Calculated properties

| Formula | Space group | Method | Result | experiment |
|---|---|---|---|---|
| hexagonal MgY$_2$Te$_4$ | P$\bar{6}$m2, hexagonal | PBE | elastic constant C13 21.64 GPa; elastic constant C33 72.04 GPa; elastic constant C44 6.66 GPa; Poisson's ratio (Hill average) 0.431 | - |
| SrAu2 | P6/mmm | PBE | elastic constant C13 30.08 GPa; elastic constant C33 50.99 GPa; elastic constant C44 19.42 GPa; Poisson's ratio (Hill average) 0.355; longitudinal speed of sound in a polycrystal 2.696 km/s; transverse speed of sound in a polycrystal 1.279 km/s | - |
| tetragonal ordered Hf$_{0.5}$Zr$_{0.5}$N | P4/mmm, tetragonal | PBE | elastic constant C13 103.4 GPa; elastic constant C33 568.8 GPa; elastic constant C44 118.5 GPa; Poisson's ratio (Hill average) 0.249; longitudinal speed of sound in a polycrystal 6.719 km/s; transverse speed of sound in a polycrystal 3.884 km/s | - |
| trigonal NbS$_2$ | P$\bar{3}$m1, trigonal | PBE+D3(BJ) | elastic constant C13 12.29 GPa; elastic constant C33 66.15 GPa; elastic constant C44 24.12 GPa; Poisson's ratio (Hill average) 0.189 | - |
| tetragonal HfTaGe$_2$ | P4/mmm, tetragonal | r2SCAN | elastic constant C13 45.24 GPa; elastic constant C33 345.8 GPa; elastic constant C44 40.60 GPa; Poisson's ratio (Hill average) 0.290; longitudinal speed of sound in a polycrystal 4.599 km/s; transverse speed of sound in a polycrystal 2.502 km/s | - |
| cadmoselite (CdSe) | - | PBE | elastic constant C13 31.18 GPa; elastic constant C33 74.94 GPa; elastic constant C44 12.86 GPa; Poisson's ratio (Hill average) 0.352; longitudinal speed of sound in a polycrystal 3.486 km/s; transverse speed of sound in a polycrystal 1.666 km/s | C13 39.3 GPa (single crystal, 298 K), C33 83.6 GPa (hexagonal, single crystal, constant electric field), C44 13.17 GPa (hexagonal), Poisson's ratio 0.37, longitudinal speed of sound 3.86 km/s (single crystal, 300 K, piezoelectrically active mode), transverse speed of sound 1.59 km/s |
| In2AlP2As | P3m1 | PBE | elastic constant C13 32.30 GPa; elastic constant C33 122.2 GPa; elastic constant C44 29.51 GPa; Poisson's ratio (Hill average) 0.270; Vickers hardness (empirical estimate) 5.091 GPa; longitudinal speed of sound in a polycrystal 4.997 km/s | - |
| tetragonal CuCoAl$_2$ | P4/mmm, tetragonal | revPBE | elastic constant C13 124.1 GPa; elastic constant C33 169.3 GPa; elastic constant C44 118.5 GPa; Poisson's ratio (Hill average) 0.286; longitudinal speed of sound in a polycrystal 6.434 km/s; transverse speed of sound in a polycrystal 3.525 km/s | - |
| tetragonal TaMoC$_2$ | P4/mmm, tetragonal | PBE | elastic constant C13 135.7 GPa; elastic constant C33 687.9 GPa; elastic constant C44 166.7 GPa; Poisson's ratio (Hill average) 0.244; longitudinal speed of sound in a polycrystal 7.226 km/s; transverse speed of sound in a polycrystal 4.207 km/s | - |
| rhombohedral ordered Sc$_{0.5}$In$_{0.5}$N | R$\bar{3}$m, rhombohedral | PBE | elastic constant C13 86.13 GPa; elastic constant C33 333.3 GPa; elastic constant C44 74.28 GPa | - |
| tetragonal RhNiAl$_2$ | P4/mmm, tetragonal | PW91 | elastic constant C13 151.1 GPa; elastic constant C33 233.7 GPa; elastic constant C44 114.2 GPa | - |
| trigonal Al$_3$P$_2$As | P3m1, trigonal | PBEsol+D3(BJ) | elastic constant C13 47.84 GPa; elastic constant C33 162.4 GPa; elastic constant C44 38.00 GPa; Poisson's ratio (Hill average) 0.284; Vickers hardness (empirical estimate) 6.546 GPa; longitudinal speed of sound in a polycrystal 7.045 km/s | - |
| trigonal CaMg$_2$Bi$_2$ | P$\bar{3}$m1, trigonal | r2SCAN | elastic constant C13 19.55 GPa; elastic constant C33 68.31 GPa; elastic constant C44 26.30 GPa; Poisson's ratio (Hill average) 0.228; longitudinal speed of sound in a polycrystal 3.614 km/s; transverse speed of sound in a polycrystal 2.146 km/s | - |
| trigonal Mg$_2$SnSe$_3$ | P$\bar{3}$m1, trigonal | PBE | elastic constant C13 37.98 GPa; elastic constant C33 98.42 GPa; elastic constant C44 36.57 GPa; Poisson's ratio (Hill average) 0.263; longitudinal speed of sound in a polycrystal 4.533 km/s; transverse speed of sound in a polycrystal 2.571 km/s | - |
| trigonal CNb$_2$ | P$\bar{3}$m1, trigonal | PBEsol | elastic constant C13 129.3 GPa; elastic constant C33 429.3 GPa; elastic constant C44 33.38 GPa; Drude plasma energy (mean over directions) 3.208 eV; Drude plasma energy (in the basal plane) 3.208 eV; resistivity times mean free path, ρλ (mean over directions) 18.96 10⁻¹⁶ Ω m² | - |
| Sb2STe2 | R3m | PBE+D3 | elastic constant C13 24.81 GPa; elastic constant C33 45.98 GPa; elastic constant C44 29.99 GPa; Poisson's ratio (Hill average) 0.251 | - |